We ran PBE0-D3(BJ) on the gas-phase reaction NbCp(CO)4 → Nb(CO)4 + Cp (remark: not checked against measurements) and found that its reaction enthalpy at 298 K is 455.4 kJ/mol and its reaction entropy at 298 K and 1 bar is 237 J/(mol K).